First-principles data

Formula, Space group, System, Theory, Result
ZrCo2P2, P-3m1, "uniaxially strained by +3% along [11-20], zero transverse strain", hybrid DFT (HSE06), density of states within about 0.2 eV of the Fermi energy 0.437 states/eV per atom; energy difference ΔE with respect to the unstrained lattice 11.35 meV/atom; uniaxial stress (tension positive) 8.777 GPa
SrWF6, P312, -, DFT (r2SCAN), E_f -3.06 eV/atom